DFT results

beta-gallium sesquioxide (space group #12), Ca–Ga defect pair (Ca_Ga–Ga_i), charge +1, spin 1/2, on the Ga site with 6 O at a mean 2.00 Å, about C1 symmetry, nucleus: O with 3 Ga at 1.82 to 1.84 Å, 1.82 Å from the atom with the most spin | hybrid DFT (HSE06) (remark: this charge is never the stable one) | local p-channel spin population (PAW-sphere projection) 0.036 electrons
alpha-aluminum(III) oxide (space group #167), Zn–Zn defect pair (ZnAl–ZnAl), charge +1, spin 3/2, about C1 symmetry, nucleus: O with 3 Al at 1.89 to 1.96 Å and 1 Zn at 2.14 Å, 2.48 Å from the atom with the most spin | hybrid DFT (HSE06) (remark: the ground state is unsure) | local p-channel spin population (PAW-sphere projection) 0.363 electrons
zircon-type hafnium(IV) silicate, F–La defect pair (FO–LaHf), charge -1, spin 1/2, about Cs symmetry, nucleus: O with 1 Si at 1.65 Å and 2 Hf at 2.08 to 2.27 Å, 1.65 Å from the atom with the most spin, mean of 2 alike | hybrid DFT (HSE06) (remark: this charge is never the stable one) | local p-channel spin population (PAW-sphere projection) 0.036 electrons
C-type yttrium sesquioxide, Sn substituting for Y (SnY), charge -2, spin 1/2, on the Y site with 6 O at a mean 2.28 Å, about C3 symmetry, nucleus: O with 4 Y at 2.25 to 2.29 Å, 3.83 Å from the atom with the most spin, mean of 3 alike | hybrid DFT (HSE06) (remark: this charge is never the stable one) | local p-channel spin population (PAW-sphere projection) 0.011 electrons
monoclinic hafnium(IV) oxide, C–Cu defect pair (C_O–Cu_i), charge 0, spin 1/2, on the O site with 4 Hf at a mean 2.20 Å, about C1 symmetry, nucleus: O with 4 Hf at 2.11 to 2.27 Å, 2.73 Å from the atom with the most spin | hybrid DFT (HSE06) | local p-channel spin population (PAW-sphere projection) 0.012 electrons
monoclinic zirconium(IV) oxide, Y–Y defect pair (YZr–YZr), charge -1, spin 1/2, about C1 symmetry, nucleus: O with 2 Zr at 2.00 to 2.10 Å and 1 Y at 2.18 Å, 2.86 Å from the atom with the most spin | hybrid DFT (HSE06) (remark: this charge is never the stable one) | local p-channel spin population (PAW-sphere projection) 0.018 electrons
hafnium zirconate (HfZrO4) (space group #7), Y–vacancy defect pair (YZr–VO), polar orthorhombic phase, Hf and Zr in alternate (001) planes, charge +2, spin 1/2, on the O site with 1 Hf and 2 Zr at a mean 2.11 Å, about C1 symmetry, nucleus: O with 2 Hf at 2.06 to 2.34 Å, 1 Zr at 2.18 Å and 1 O at 2.30 Å, 2.3 Å from the atom with the most spin | hybrid DFT (HSE06) | local p-channel spin population (PAW-sphere projection) 0.326 electrons
rutile (titanium(IV) oxide), Co substituting for Ti (CoTi), charge -1, spin 2, about D2h symmetry, nucleus: O with 2 Ti at 1.90 Å and 1 Co at 2.01 Å, 2.01 Å from the atom with the most spin, mean of 4 alike | hybrid DFT (HSE06) (remark: the ground state is unsure) | local p-channel spin population (PAW-sphere projection) 0.089 electrons
tetragonal strontium titanium trioxide, Mg–vacancy defect pair (MgTi–VO), charge +1, spin 1/2, on the O site with 4 Sr and 2 Ti at a mean 2.49 Å, about C1 symmetry, nucleus: O with 2 Ti at 1.90 to 2.05 Å and 2 Sr at 2.62 to 2.68 Å, 2.85 Å from the atom with the most spin | hybrid DFT (HSE06) (remark: this charge is never the stable one; some of the distortion may be the host's own) | local p-channel spin population (PAW-sphere projection) 0.028 electrons
quartz (silicon(IV) oxide) (space group #154), Ag substituting for Si (AgSi), charge +1, spin 1, about C1 symmetry, nucleus: O with 1 Si at 1.70 Å and 1 Ag at 2.23 Å, with the most spin | hybrid DFT (HSE06) (remark: a lower, rearranged state exists; may be spin-contaminated) | local p-channel spin population (PAW-sphere projection) 0.731 electrons
tetragonal germanium(IV) oxide, Al–Al defect pair (AlGe–AlGe), charge -1, spin 1/2, about Cs symmetry, nucleus: O with 1 Ge at 1.97 Å and 2 Al at 1.97 to 2.01 Å, with the most spin | hybrid DFT (HSE06) | local p-channel spin population (PAW-sphere projection) 0.663 electrons
cassiterite (tin(IV) oxide), Al–Nb defect pair (AlSn–NbSn), charge +1, spin 1/2, about Cs symmetry, nucleus: O with 1 Al at 2.03 Å and 2 Sn at 2.22 to 2.25 Å, with the most spin | hybrid DFT (HSE06) | local p-channel spin population (PAW-sphere projection) 0.700 electrons
wurtzite AlN (space group P63mc), Ca on Al's site next to Li on Al's site, charge 0, spin 1/2, about C1 symmetry, nucleus: N with 4 Al at 1.86 to 1.90 Å, 2.84 Å from the atom with the most spin | hybrid DFT (HSE06) | local p-channel spin population (PAW-sphere projection) 0.017 electrons
hexagonal gallium mononitride, Mn–Sn defect pair (MnGa–SnGa), charge +1, spin 2, about C1 symmetry, nucleus: N with 2 Ga at 1.94 to 1.95 Å, 1 Sn at 2.02 Å and 1 Mn at 2.06 Å, 2.06 Å from the atom with the most spin | hybrid DFT (HSE06) | local p-channel spin population (PAW-sphere projection) 0.033 electrons
magnesium monoxide (MgO) (space group #225), F–Sc defect pair (FO–ScMg), charge 0, spin 1, about Cs symmetry, nucleus: O with 6 Mg at 2.10 to 2.13 Å, 4.56 Å from the atom with the most spin, mean of 2 alike | hybrid DFT (HSE06) (remark: the ground state is unsure) | local p-channel spin population (PAW-sphere projection) 0.004 electrons